DFT results

| Crystal | Space group | Case | Functional | Remark | Result |
|---|---|---|---|---|---|
| the gas-phase dissociative ionization e⁻ + GeClI2 → GeClI + I⁺ + 2 e⁻ | - | - | CCSD(T)//ωB97X-D3(BJ) | not checked against measurements | thermodynamic energy threshold E_thr at 0 K 11.13 eV |
| α-quartz SiO₂ | - | oxygen divacancy (v_O–v_O), charge +2 | DFT (r2SCAN) | the vacancy's electrons may be shared out unevenly | O Bader charge (one atom, 3.0 Å from the defect center) -1.59 e; mean Bader charge per atom for 2 Si atoms lying 3.7 Å from the defect center 3.23 e; O Bader charge (one atom, 4.3 Å from the defect center) -1.65 e; Si Bader charge (one atom, 4.8 Å from the defect center) 2.97 e; O Bader charge (one atom, 5.0 Å from the defect center) -1.61 e; O Bader charge (one atom, 5.1 Å from the defect center) -1.61 e |
| dissociation of adsorbed SiClF₂ into adsorbed SiClF and an adsorbed F atom on Si-terminated MnP-type RhSi(011) (axes b < a < c) | - | - | rev-vdW-DF2 | not checked against measurements | reaction energy at infinite separation of the adsorbed species -0.35 eV |
| amorphous indium gallium zinc oxide with an atomic ratio of In:Ga:Zn = 5:1:6 | - | Zn atom (bonded to 5 O at 2.00 to 2.14 Å), defect-free, quenched sample 4 | LAK on r2SCAN geometries | such values missed their lab check; a learned potential made the glass | nuclear quadrupole coupling constant C_Q of ⁶⁷Zn -12.7 MHz |
| N on O's site in amorphous InGaZnO4 (cooled at 3 K/ps) | - | mean over sites | hybrid DFT (HSE06) | a learned potential made the glass; not checked against measurements, and a related check on crystals missed; a single hole may be bound too weakly | (0/+) level's depth below the conduction band minimum 0.92 eV; (−/0) level's depth below the conduction band minimum 0.97 eV; (0/+) level relative to the valence band maximum 1.67 eV; (−/0) level relative to the valence band maximum 1.63 eV |
| bare molybdenum(110) | - | inhibitor layer of butylphosphonic acid (bound by BuPO3H2 → PC4H10O3* + ½ H2), 1.54 nm² cell | optB88-vdW//r2SCAN+rVV10 | r2SCAN+rVV10 missed its lab check on layers' densities and losses; its electronic state is in doubt | saturation coverage, until sites run out or further molecules gain over 2.0 eV less than the first 5.9 molecules per nm² |
| MoCl₄ + CH₃CH(CH₃)OH → Mo(CH₃CH(CH₃)O)Cl₃ + HCl (protonolysis, gas phase) | - | - | PBE0-D3(BJ)//ωB97X-D3(BJ) | the same calculation in ωB97M-V missed its lab check on activation energies; the saddle lies below the separated products | transition-state enthalpy relative to the separated reactants at 298 K for the triplet pathway -15.4 kJ mol⁻¹ |
| Na2HgPb | Cmcm | r2SCAN structure, axes c < b < a | r2SCAN+SOC | - | resistivity–mean free path product for transport along a, constant-λ approximation 312 ×10⁻¹⁶ Ω m²; ρ₀λ product along b (constant mean free path approximation) 65.6 ×10⁻¹⁶ Ω m²; product of bulk resistivity and electron mean free path for current along c, with constant mean free path 61.1 ×10⁻¹⁶ Ω m²; ρ0λ from the directionally averaged conductivity in the constant-mean-free-path approximation 86.2 ×10⁻¹⁶ Ω m² |
| amorphous gallium zinc oxide with an atomic Ga:Zn ratio of 1:2 | - | O atom (of a hydroxyl; neighbours Ga at 1.87 Å (which has 3 O), Zn at 2.03 Å (4 O), Zn at 2.15 Å (4 O); H at 1.020 Å; 1.02 Å from the defect) at an O vacancy holding two H (charge +2; as one H on metal and a hydroxyl; the missing O was bonded to 2 Ga and 1 Zn; nearest metals Ga at 1.8 Å, Ga at 1.9 Å, Zn at 2.3 Å, Zn at 2.7 Å and Zn at 3.6 Å) | HSE06 ΔSCF on r2SCAN geometries | a learned potential made the glass; without the cell's charged background, about 0.2 eV higher per unit of positive charge | core-electron binding energy shift ΔCEBE of O 1s from the O mean in the defect-free film 2.21 eV |
| gaseous PH2(OSiMe3)⁺ | - | doublet, cation of: (trimethylsiloxy)phosphine | ωB97X-D3(BJ) | - | charge on the P atom from Hirshfeld population analysis (HPA) 0.56 e; net Hirshfeld charge on each monatomic H ligand of the central P 0.08 e; Hirshfeld charge on the trimethylsiloxo ligand 0.28 e; Hirshfeld spin density on P 0.67; Hirshfeld spin population ρ_spin of each single-atom H substituent on the central P 0.06; Hirshfeld spin population on the trimethylsiloxo ligand 0.21 |
| amorphous gallium zinc oxide with an atomic Ga:Zn ratio of 5:1 | - | Ga atom (bonded to 4 O at 1.80 to 1.98 Å), defect-free, quenched sample 2 | r2SCAN with semicore states | such values missed their lab check; a learned potential made the glass; the sign means little, as η is near 1 | C_Q(⁷¹Ga) 26.2 MHz |
| Ge (Fd-3m) doped with 1.56 at.% substitutional P (6.8×10²⁰ cm⁻³) | - | periodic array of neutral dopants, at the undoped r2SCAN lattice, no spin-orbit coupling, conduction band edge taken at L | DFT (r2SCAN) | not checked against measurements | ΔEC on doping, lowest sublevel of the split edge -0.334 eV; spectral weight of the lowest sublevel of the split CBM 12 %; conduction band edge shift ΔEc on doping (second-lowest split level) -0.058 eV; spectral weight (split conduction band edge, 2nd-lowest level) 84 % |
| hydrogenated amorphous silicon carbonitride (a-SiCN:H, 21 at.% H, Si₄₆N₃₂C₂₆H₂₈ cell) | - | reaction Si-N + H2O → Si-OH + H-N of one molecule with one Si-N bond, at one 1.79 Å bond picked as typical, with the attacked Si bonded to 3 N and 1 C, and the leaving N to 3 Si at angles of 116° and 120° to the bond | r2SCAN+rVV10 | the glass is a bond-switching model; this glass's gap and easiest reactions may be those of defects; the attacked bond doesn't fully break; a higher saddle may lie on the way | ZPE of the transition state minus that of the free gas and the empty glass 0.00 eV |
| rutile TiO2 with 1 Mg for Ti and 1 O vacancy in 8 formula units | - | lowest arrangement found, (110) film at 0% biaxial strain, space group Cm, the ideal rutile cell's axes a ≤ b | DFT (PBEsol) | not checked against measurements; for one orientation of the dopants; undoped rutile TiO2 comes out much too soft; includes local shifts around the defects | mean polar displacement Δ_Ti along a 0.001 angstrom; mean Ti polar displacement ⟨ub⟩ 0.001 angstrom; mean polar displacement Δ_Ti along c 0.099 angstrom |
| aqueous cleavage of the B-O bond of [B(OH)3-OSiH3]⁻ (a cluster model of borosilicate glass) by water (helped by H3PO4) | - | 3 further explicit waters, etchant at 1 mol/L, dissociative path | ωB97M-V/SMD//B3LYP-D4 | this method missed its lab check | reactant-complex free energy at 25 °C, referenced to the free reactants -19.5 kJ mol⁻¹; Gibbs energy of the first transition state relative to the separated reactants (B-O breaks and 2 H transfers, 25 °C) -0.5 kJ/mol; G_INT − ΣG(isolated reactants) at 25 °C for the bond-broken intermediate with the vacated site unoccupied -36.8 kJ mol⁻¹; ΔG of TS2 vs. separated reactants (B–O formation, 25 °C) 4.6 kJ mol⁻¹; relative Gibbs energy of the post-reaction complex (25 °C, separated reactants as zero) 0.9 kJ mol⁻¹ |
| gas-phase reaction SiMe3(vinyl) → SiHMe3 + C2H2 | - | - | transition-state theory on PBE0-D3(BJ) | not checked against measurements | base-10 logarithm of the high-pressure limiting rate constant (in s⁻¹) at 200 °C -26.5; base-10 logarithm of the high-pressure limiting rate constant (in s⁻¹) at 300 °C -19.5; base-10 logarithm of the high-pressure limiting rate constant (in s⁻¹) at 400 °C -14.5 |
| otherwise clean Si(001)-2×1 at ε∥ = −3.0% | - | reaction SiH3* → SiH2* + H* (decomposition of an adsorbed fragment; the group's H moves to a surface Si atom that is three or more bonds from its site, and its Si atom bonds to a surface Si atom that is two bonds from its site) at the two atoms of one dimer (Si-SiH3 and Si-H), 2.22 nm² cell | HSE06-D3(BJ)//r2SCAN+rVV10 | not checked against measurements; a state with two lone dangling bonds may have a lower, spin-polarized form | reaction energy ΔE -0.56 eV |
| w-Al₀.₇₅Sc₀.₂₅N with 6.25% O on the anion sublattice and 2.08% compensating vacancies on the cation sublattice | - | (0001) film at +3% biaxial strain, one quasi-random Al35Sc12N45O3 cell | r2SCAN+rVV10 | - | calculated density 3.244 g/cm³; effective polar optical phonon frequency in the plane normal to c 585 cm-1; effective polar phonon frequency along c 473 cm-1 |
| amorphous In2O3 | - | O atom (bonded to 4 In; 2.81 Å from the defect) at an O vacancy (charge 0; the missing O was bonded to 3 In; nearest metals In at 1.7 Å, In at 2.1 Å, In at 2.3 Å, In at 3.3 Å and In at 4.0 Å) | HSE06 on r2SCAN geometries | such values missed their lab check; a learned potential made the glass; the structure isn't a minimum in HSE06; it may ionize in a larger cell; the sign means little, as η is near 1 | C_Q(¹⁷O) -4.23 MHz |
| few-layer WS₂ (N = 4, stacking order AbA BcB AbA BcB) | - | sites lettered from the bottom, anions in capitals, doped by two symmetric gates, carriers at 300 K, atoms held fixed, steps are vacuum above minus below, each extrapolated to the plane midway between the outermost atoms | DFT (LDA) | the same calculation in r2SCAN+rVV10 missed its lab check | potential step ΔV at 3×10¹³ cm⁻² electron doping -53.0 mV |
| step in which adsorbed TaI₅ and adsorbed AlI₂ react to give adsorbed TaI₄ and adsorbed AlI₃ on Al-terminated Al₃Ta(110) | - | - | optB88-vdW//rev-vdW-DF2 | this method puts whole depositions too far uphill | reaction energy at infinite separation of the adsorbed species -1.56 eV |
| gaseous La(OMe)3 | - | name: trimethoxolanthanum | r2SCAN-D4//ωB97X-D3(BJ) | not checked against measurements | vertical ionization energy 8.13 eV; adiabatic ionization potential 7.98 eV; VEA 0.40 eV; adiabatic electron affinity 0.47 eV; anion VDE 0.58 eV |
| Sn on Si's site in free-standing monolayer WSi2N4 | - | - | r2SCAN+rVV10 | not checked against measurements | formation energy when neutral (from α-Sn and diamond-structure Si) 4.11 eV |
| a shorted capacitor of tetragonal (P4mm) BaTiO3 (001) between Rh(001) electrodes | - | 16 cation planes thick, ending in TiO2 below and BaO above, fcc Rh strained to fit the film, abrupt single-domain model, polarized toward the top interface, planes counted from the interface that the polarization points away from | r2SCAN+rVV10 | not checked against measurements | layer-resolved density of states at EF for cation layer 7 1.5e-05 per eV per cation; layer-resolved density of states at EF for cation layer 8 2e-07 per eV per cation; layer-resolved density of states at EF for cation layer 9 3.1e-06 per eV per cation; layer-resolved density of states at EF for cation layer 10 6.6e-08 per eV per cation; layer-resolved density of states at EF for cation layer 11 3.9e-05 per eV per cation; layer-resolved density of states at EF for cation layer 12 2.5e-06 per eV per cation |